Simulation summary

Formula	Space group	Method	K_0 [GPa]
Al2Au2S3Se	Pm, No. 6	rVV10	28
Al4Lu3Y	Im-3m, No. 229	PET-OMat-S (machine-learned potential)	67
AlGaTe3	Cmc2_1, No. 36	PET-OMat-S+D3(BJ) (machine-learned potential)	31
BaSr3Cl4F4	I4mm	SevenNet-0 (machine-learned potential)	46
Zn2CdAl2Se6	P1	SevenNet-0 (machine-learned potential)	33
ScSi4TaZr4	P4/m, No. 83	PBEsol	145
AlO6ScY2	C2/m, No. 12	PBEsol	181
Ti3MgN2	P63/mmc	PBEsol	139